{"formula": "amorphous phase of ZrO2", "case": "reaction Zr-O + CH3OH → Zr-OCH3 + H-O of one molecule with one Zr-O bond, after reaction at a single typical 2.13 Å bond, target Zr originally 6-fold coordinated by O, leaving O 3-fold by Zr at 110° and 143° to the bond", "xc": "r²SCAN+rVV10", "remark": "a learned potential made the glass; other bonds change too; the molecule splits at another bond first; the attacked bond doesn't fully break", "net charge on the attacked Zr by Bader partitioning [e]": 2.59, "Bader charge on the leaving O atom [e]": -1.34, "q_Bader(O of the molecule) [e]": -1.22, "Bader charge on the transferred H atom [e]": 0.63}